First-principles data

Y-O bond-breaking reaction in wet etching of Y silicate by aqueous HF (cluster model Y(OH)2(H2O)-OSi(OH)3), 3 further explicit waters, etchant at 1 mol/L, a path on which the metal first binds the new group by r2SCAN-D4/SMD//B3LYP-D4 (remark: this method missed its lab check; includes the metal's uptake of water; the metal may hold too few waters; forms with a further bridge, which can be much lower, were left out) → ΔG of the product complex vs. separated reactants (25 °C) -84.0 kJ/mol
gallium zinc oxide (amorphous, 1 Ga per 2 Zn), O atom (bonded to 4 Zn at 1.93 to 2.02 Å), defect-free, quenched sample 1 by r2SCAN with semicore states (remark: such values missed their lab check; a learned potential made the glass) → ¹⁷O quadrupole coupling C_Q (eQV_zz/h) -1.84 MHz